First-principles data

[r²SCAN+rVV10] triclinic Mg4In3Bi2 (space group P-1): CIELAB lightness L* = 90, colour parameter a* = 1, CIELAB b* = 1, metric chroma C*ab = 1
[r²SCAN+U] quadruple perovskite YCu3Mn4O12: CIELAB lightness L* = 58, colour parameter a* = 0.00, CIELAB b* = -2, metric chroma C*ab = 2
[r2SCAN] orthorhombic MgPt4 (space group Imma): CIELAB lightness L* = 86, colour parameter a* = 1, CIELAB b* = 2, metric chroma C*ab = 3
[r2SCAN] cubic CuAuSb (space group F-43m): CIELAB lightness L* = 87, colour parameter a* = -7, CIELAB b* = -5, metric chroma C*ab = 9
[r2SCAN] orthorhombic Ta2CuAu (space group Pmm2): CIELAB lightness L* = 77, colour parameter a* = -2, CIELAB b* = 0.00, metric chroma C*ab = 2
[r²SCAN+rVV10] trigonal Sn3Sb2Se6 (space group P-3): CIELAB lightness L* = 71, colour parameter a* = 2, CIELAB b* = -3, metric chroma C*ab = 3
[r2SCAN] rhombohedral Sc8Ge3SeS4 (space group R-3m): CIELAB lightness L* = 70, colour parameter a* = -2, CIELAB b* = 5, metric chroma C*ab = 6
[r2SCAN] monoclinic Pd8Pt2Bi (space group C2/m): CIELAB lightness L* = 85, colour parameter a* = 1, CIELAB b* = 4, metric chroma C*ab = 4